DFT results

transition-state theory on rev-vdW-DF2//r2SCAN+rVV10 gives the reaction Hf(NEtMe)4 → Hf(NEtMe)3* + NEtMe* (Hf(NEtMe)4 = tetrakis(ethylmethylamido)hafnium) at a full inhibitor layer of butanal (bound by butanal → C4H7O* + ½ H2; 3.8 per nm²), less one molecule per cell, on bare ruthenium(0001) (cell footprint 1.57 nm², gas pressure set to 10 Pa) (remark: not checked against measurements; the product can fall back, so it assumes a further step that takes 1 s; with estimated vibrations) a lg(r_net / s⁻¹) per site, competing pathways excluded, T = 150 °C of -13.8, a lg(r_net / s⁻¹) per site, competing pathways excluded, T = 250 °C of -12.5 and a lg(r_net / s⁻¹) per site, competing pathways excluded, T = 350 °C of -11.9.
transition-state theory on optB88-vdW//r2SCAN+rVV10 gives the reaction Mo(NtBu)2(NMe2)* + H2 → MoH(NtBu)2* + HNMe2 on methylated amorphous SiO2 (a model of SiOCH), with 2.8 Si-CH3 and 1.4 OH per nm², carrying the product of O-H* + Mo(NtBu)2(NMe2)2 → O-Mo(NtBu)2(NMe2)* + HNMe2 (1.45 nm² cell, gas at 10 Pa) (remark: not checked against measurements; one patch of a glass that a learned potential made; the reference surface relaxed to a lower form; the slab may have a lower form) a lg(r_net / s⁻¹) per site, competing pathways excluded, T = 150 °C of -13.3, a lg(r_net / s⁻¹) per site, competing pathways excluded, T = 250 °C of -10.3, a lg(r_net / s⁻¹) per site, competing pathways excluded, T = 350 °C of -8.2 and a lg(r_net / s⁻¹) per site, competing pathways excluded, T = 450 °C of -6.7.
transition-state theory on HSE06-D3(BJ)//r2SCAN+rVV10 gives the reaction Hf(NMe2)4 → HfC8H24N4(H)* (in which the surface's O-H bond parts, with what it took from the surface in brackets; Hf(NMe2)4 = tetrakis(dimethylamido)hafnium) at a full inhibitor layer of trimethoxy(phenyl)silane (bound by SiPh(OMe)3 + H* → SiC8H11O2* + CH4O; 2.5 per nm²) on amorphous HfO2 with 6.7 OH per nm² (1.19 nm² cell, gas at 10 Pa) (remark: not checked against measurements; a product has no bond to the surface, and might desorb; a surface atom is drawn up, over an unknown barrier; an unconfirmed saddle; one patch of a glass that a learned potential made; the product can fall back, so it assumes a further step that takes 1 s; with estimated vibrations) a lg(r_net / s⁻¹) per site, competing pathways excluded, T = 150 °C of -32.6, a lg(r_net / s⁻¹) per site, competing pathways excluded, T = 250 °C of -30.3 and a lg(r_net / s⁻¹) per site, competing pathways excluded, T = 350 °C of -28.8.
transition-state theory on optB88-vdW//r2SCAN+rVV10 predicts that the reaction O-[C4H12NSi]* + Mo(NMe2)4 → O-Mo(NMe2)3* + [C4H12NSi]NMe2 (Mo(NMe2)4 = tetrakis(dimethylamido)molybdenum) at a full inhibitor layer of bis(dimethylamino)dimethylsilane (bound by SiMe2(NMe2)2 + H* → SiC4H12N* + C2H7N; 1.8 per nm²) on a-Al2O3 with a surface OH coverage of 7.2 per nm² (cell footprint 1.11 nm², gas pressure set to 10 Pa) (remark: not checked against measurements; an unconfirmed saddle; its electronic state is in doubt; one patch of a glass that a learned potential made; the slab has a lower form; with estimated vibrations) has a lg(r_net / s⁻¹) per site, competing pathways excluded, T = 150 °C of -26.2, a lg(r_net / s⁻¹) per site, competing pathways excluded, T = 250 °C of -22.2 and a lg(r_net / s⁻¹) per site, competing pathways excluded, T = 350 °C of -19.5.
transition-state theory on ωB97M-V//r2SCAN+rVV10 predicts that the reaction Ru(tmm)(CO)3 → Ru(tmm)(CO)2* + CO (Ru(tmm)(CO)3 = tricarbonyl(trimethylenemethane)ruthenium) at a full inhibitor layer of pivalic acid (bound by tBuCOOH + NH2* → C5H9O2* + NH3; 3.4 per nm²), less one molecule per cell, on amorphous Si3N4 with 4.3 NH2 and 4.3 NH per 100 Å² of surface (cell footprint 1.16 nm², gas pressure set to 10 Pa) (remark: not checked against measurements; an unconfirmed saddle; its edge-sharing tetrahedra may be unusually reactive; one patch of a glass that a learned potential made; the slab has a lower form; with estimated vibrations) has a lg(r_net / s⁻¹) per site, competing pathways excluded, T = 150 °C of -22.7, a lg(r_net / s⁻¹) per site, competing pathways excluded, T = 250 °C of -18.4 and a lg(r_net / s⁻¹) per site, competing pathways excluded, T = 350 °C of -15.5.
transition-state theory on optB88-vdW//r2SCAN+rVV10 gives the reaction MoF6 → MoF6* (between the inhibitors) at a full inhibitor layer of pyridine (bound by pyridine → C5H4N* + ½ H2; 4.7 per nm²), less one molecule per cell, on bare tungsten(110) (cell footprint 1.48 nm², gas pressure set to 10 Pa) (remark: not checked against measurements; from a constrained structure, not a true saddle; other bonds change too; the adsorbed precursor is ionized, so this holds only at about one per cell; the inhibitors move aside, over an unknown barrier; the top may be a constrained point on the way into the layer; with estimated vibrations) a lg(r_net / s⁻¹) per site, competing pathways excluded, T = 250 °C of 4.2, a lg(r_net / s⁻¹) per site, competing pathways excluded, T = 400 °C of 4.0 and a lg(r_net / s⁻¹) per site, competing pathways excluded, T = 550 °C of 3.1.
transition-state theory on r2SCAN+rVV10 gives the reaction O-[C3H9Si]* + Ru(EtCp)2 → O-Ru(EtCp)* + [C3H9Si]EtCp (Ru(EtCp)2 = bis(ethylcyclopentadienyl)ruthenium) at a full inhibitor layer of (dimethylamino)trimethylsilane (bound by SiMe3(NMe2) + H* → SiC3H9* + C2H7N; 3.0 per nm²), less one molecule per cell, on hydroxylated m-ZrO2(-111) with 4.5 bridging OH/nm² (cell footprint 1.33 nm², gas pressure set to 10 Pa) (remark: not checked against measurements; from a constrained structure, not a true saddle; the final products' energy is unknown; with estimated vibrations) a lg(r_net / s⁻¹) per site, competing pathways excluded, T = 150 °C of -52.3, a lg(r_net / s⁻¹) per site, competing pathways excluded, T = 250 °C of -42.7 and a lg(r_net / s⁻¹) per site, competing pathways excluded, T = 350 °C of -36.1.
transition-state theory on rev-vdW-DF2//r2SCAN+rVV10 gives the reaction Ru(EtCp)(dmpd) → Ru(EtCp)* + dmpd* (Ru(EtCp)(dmpd) = (2,4-dimethylpentadienyl)(ethylcyclopentadienyl)ruthenium) on a-Ta2O5 with a surface OH coverage of 4.7 per nm² (cell footprint 1.27 nm², gas pressure set to 10 Pa) (remark: this method missed its lab check on sticking probabilities; a lower path may exist; one patch of a glass that a learned potential made; the product can fall back, so it assumes a further step that takes 1 s; the slab has a lower form; with estimated vibrations) a lg(r_net / s⁻¹) per site, competing pathways excluded, T = 150 °C of -34.0, a lg(r_net / s⁻¹) per site, competing pathways excluded, T = 250 °C of -30.2, a lg(r_net / s⁻¹) per site, competing pathways excluded, T = 350 °C of -27.5 and a lg(r_net / s⁻¹) per site, competing pathways excluded, T = 450 °C of -25.6.